| Compound | Functional | Remark | Hole barrier from the film into the substrate [eV] | Electron barrier from the substrate into the film [eV] | measured |
|---|---|---|---|---|---|
| Ia-3 La2O3(110) with a Pnma LaRhO3(001) overlayer | r2SCAN+rVV10 with HSE06 band edges | - | 1.30 | -1.46 | - |
| P63/mmc WSe2(0001) on P63/mmc MoS2(0001) | r2SCAN+rVV10 with HSE06 band edges | - | 0.63 | 0.60 | the interface of WSe2 with MoS2: valence band offset = 0.83 eV (in size, atomically thin van der Waals heterostructure, micro-beam XPS and STM/STS), conduction band offset = 0.76 eV (in size, atomically thin van der Waals heterostructure, micro-beam XPS and STM/STS) |
| F-43m CdSe(100) with a P-4m2 AlInAs2(001) [zincblende (100)] overlayer, fit 4 | r2SCAN+rVV10 with HSE06 band edges | not checked against measurements | 0.40 | 0.40 | - |
| P-4m2 InGaSb2(001) [zincblende (100)] with a F-43m CdSe(100) overlayer, fit 4 | HSE06 | not checked against measurements | -1.26 | 0.02 | - |